Within DFT-r2SCAN, Zn3CoMg2 (R-3m, no. 166) is found to have a bulk elastic modulus of 80 GPa.